Simulation summary

According to r2SCAN, Ta2B (I4/m) has a magnetic moment of 0.00 μ_B/atom. At the r²SCAN+rVV10 level, PbCs2S3 (Cmcm, #63) shows a cell volume per atom of 34.8 Å^3/atom.